With r2SCAN+rVV10, we obtain for Y5TeSe5 (C2/m) an absorption of a small sphere in water (400 to 700 nm) of 9.7 μm²/μm³ and an absorption of a small sphere in water (700 to 1350 nm) of 30 μm²/μm³.
Calculations on HfCrMn (Imma) with r2SCAN yield an absorption of a small sphere in water (400 to 700 nm) of 13 μm²/μm³ and an absorption of a small sphere in water (700 to 1350 nm) of 4.2 μm²/μm³.
With r2SCAN, we obtain for Sc3Pd3Al2 (P6_3/mcm) an absorption of a small sphere in water (400 to 700 nm) of 21 μm²/μm³ and an absorption of a small sphere in water (700 to 1350 nm) of 5.9 μm²/μm³.
Calculations on FeRh5Al4 (P4/mmm) with r2SCAN yield an absorption of a small sphere in water (400 to 700 nm) of 13 μm²/μm³ and an absorption of a small sphere in water (700 to 1350 nm) of 5.7 μm²/μm³.
With r2SCAN, we obtain for CuAgZnGa (P4mm) an absorption of a small sphere in water (400 to 700 nm) of 9.9 μm²/μm³ and an absorption of a small sphere in water (700 to 1350 nm) of 2.8 μm²/μm³.
With r2SCAN, we obtain for La6InGa (P4/mmm) an absorption of a small sphere in water (400 to 700 nm) of 16 μm²/μm³ and an absorption of a small sphere in water (700 to 1350 nm) of 3.7 μm²/μm³.
Calculations on YRhAl3 (Pnma) with r2SCAN yield an absorption of a small sphere in water (400 to 700 nm) of 19 μm²/μm³ and an absorption of a small sphere in water (700 to 1350 nm) of 6.2 μm²/μm³.
With r2SCAN, we obtain for La3Rh7P4 (C2/m) an absorption of a small sphere in water (400 to 700 nm) of 14 μm²/μm³ and an absorption of a small sphere in water (700 to 1350 nm) of 4.9 μm²/μm³.
Calculations on Mg3Pt12Sn (P4/mmm) with r2SCAN yield an absorption of a small sphere in water (400 to 700 nm) of 12 μm²/μm³ and an absorption of a small sphere in water (700 to 1350 nm) of 4.2 μm²/μm³.
Calculations on VRh2Ir (Ama2) with r2SCAN yield an absorption of a small sphere in water (400 to 700 nm) of 5.3 μm²/μm³ and an absorption of a small sphere in water (700 to 1350 nm) of 2.1 μm²/μm³.
Calculations on InSn2 (C2/m) with r2SCAN yield an absorption of a small sphere in water (400 to 700 nm) of 3.9 μm²/μm³ and an absorption of a small sphere in water (700 to 1350 nm) of 1.3 μm²/μm³.
Calculations on Zr4ZnGa (I422) with r2SCAN yield an absorption of a small sphere in water (400 to 700 nm) of 14 μm²/μm³ and an absorption of a small sphere in water (700 to 1350 nm) of 4.8 μm²/μm³.
With r2SCAN, we obtain for Y5NiRh4 (P4/mmm) an absorption of a small sphere in water (400 to 700 nm) of 23 μm²/μm³ and an absorption of a small sphere in water (700 to 1350 nm) of 6.4 μm²/μm³.
Calculations on La2ZrPt4Ga3 (P-4m2) with r2SCAN yield an absorption of a small sphere in water (400 to 700 nm) of 19 μm²/μm³ and an absorption of a small sphere in water (700 to 1350 nm) of 6.8 μm²/μm³.
With r2SCAN, we obtain for SrPdCu2Si (Imm2) an absorption of a small sphere in water (400 to 700 nm) of 25 μm²/μm³ and an absorption of a small sphere in water (700 to 1350 nm) of 6.6 μm²/μm³.
Calculations on PdTe5 (P2/m) with r2SCAN+rVV10 yield an absorption of a small sphere in water (400 to 700 nm) of 13 μm²/μm³ and an absorption of a small sphere in water (700 to 1350 nm) of 1.9 μm²/μm³.
Calculations on La4CuGa3 (P4/mmm) with r2SCAN yield an absorption of a small sphere in water (400 to 700 nm) of 18 μm²/μm³ and an absorption of a small sphere in water (700 to 1350 nm) of 4.2 μm²/μm³.
Calculations on Ag6Ga2Al (P-1) with r2SCAN yield an absorption of a small sphere in water (400 to 700 nm) of 12 μm²/μm³ and an absorption of a small sphere in water (700 to 1350 nm) of 2.8 μm²/μm³.
Calculations on LaCuAl2 (Cmcm) with r2SCAN yield an absorption of a small sphere in water (400 to 700 nm) of 18 μm²/μm³ and an absorption of a small sphere in water (700 to 1350 nm) of 7.2 μm²/μm³.
With r2SCAN, we obtain for Y4ZnIn (P4/mmm) an absorption of a small sphere in water (400 to 700 nm) of 18 μm²/μm³ and an absorption of a small sphere in water (700 to 1350 nm) of 6.5 μm²/μm³.
With r2SCAN, we obtain for PtCu2Au2 (Cmmm) an absorption of a small sphere in water (400 to 700 nm) of 20 μm²/μm³ and an absorption of a small sphere in water (700 to 1350 nm) of 4.9 μm²/μm³.
Calculations on ScNiRhIr (Pmmm) with r2SCAN yield an absorption of a small sphere in water (400 to 700 nm) of 13 μm²/μm³ and an absorption of a small sphere in water (700 to 1350 nm) of 3.1 μm²/μm³.
Calculations on Mg2Pt9Sb (P4/mmm) with r2SCAN yield an absorption of a small sphere in water (400 to 700 nm) of 11 μm²/μm³ and an absorption of a small sphere in water (700 to 1350 nm) of 3.4 μm²/μm³.
With r2SCAN+rVV10, we obtain for LaYTe2 (R3m) an absorption of a small sphere in water (400 to 700 nm) of 17 μm²/μm³ and an absorption of a small sphere in water (700 to 1350 nm) of 14 μm²/μm³.
Calculations on Mg2Ni6BC (Fm-3m) with r2SCAN yield an absorption of a small sphere in water (400 to 700 nm) of 22 μm²/μm³ and an absorption of a small sphere in water (700 to 1350 nm) of 6.4 μm²/μm³.
With r2SCAN, we obtain for Ta8Ir (I4/mmm) an absorption of a small sphere in water (400 to 700 nm) of 14 μm²/μm³ and an absorption of a small sphere in water (700 to 1350 nm) of 4.2 μm²/μm³.
Calculations on CaCu8In3 (R3m) with r2SCAN yield an absorption of a small sphere in water (400 to 700 nm) of 15 μm²/μm³ and an absorption of a small sphere in water (700 to 1350 nm) of 4.2 μm²/μm³.
With r2SCAN, we obtain for CsCl-type NiAl an absorption of a small sphere in water (400 to 700 nm) of 19 μm²/μm³ and an absorption of a small sphere in water (700 to 1350 nm) of 11 μm²/μm³.
With r2SCAN, we obtain for V4NiGeC2 (P-6m2) an absorption of a small sphere in water (400 to 700 nm) of 14 μm²/μm³ and an absorption of a small sphere in water (700 to 1350 nm) of 3.8 μm²/μm³.
Calculations on Sc3RhPd2Sn3 (P-62m) with r2SCAN yield an absorption of a small sphere in water (400 to 700 nm) of 11 μm²/μm³ and an absorption of a small sphere in water (700 to 1350 nm) of 3.3 μm²/μm³.
Calculations on TmAuGe (P6_3mc) with r2SCAN yield an absorption of a small sphere in water (400 to 700 nm) of 8.8 μm²/μm³ and an absorption of a small sphere in water (700 to 1350 nm) of 2.3 μm²/μm³.
Calculations on Y2NiPt4Al3 (P-4m2) with r2SCAN yield an absorption of a small sphere in water (400 to 700 nm) of 24 μm²/μm³ and an absorption of a small sphere in water (700 to 1350 nm) of 5.1 μm²/μm³.